DFT results

Compound & Symmetry & Case & Theory & Result \\
\hline
diamond cubic Si & Fd-3m & Ga on Si's site next to interstitial F, charge 0, C1 symmetry & PBEsol at r2SCAN's lattice & d(F–Si) at the defect (64-atom host supercell, 1 k-point) 1.682 Å \\
α-quartz SiO$_2$ & P3$_2$21, no. 154 & F-vacancy pair (FO–VSi), q = -1, point group C1 & r2SCAN & F–Si bond length at the defect 1.571 Å; oxygen–oxygen bond distance in the defect centre 1.479 Å; total spin moment m$_{spin}$ 0 Bohr magnetons \\
4H-SiC & P6$_3$mc, no. 186 & F-vacancy pair (FC–VC), 4H structure, charge state -1, defect point group C1 & RPBE at r2SCAN's lattice & F–Si bond length at the defect 1.639 Å \\